DFT results

## Al2NP (space group P3m1, No. 156), -2.4% (0001) biaxial strain
PBE results
remark: without LO-TO splitting
highest-frequency Γ mode without LO–TO splitting: 627 cm^-1

## SrSnO3 (space group Imma, No. 74), -4.5% biaxial (001) strain at constant perpendicular cell length
PBEsol results
remark: without LO-TO splitting
highest-frequency Γ mode without LO–TO splitting: 834 cm^-1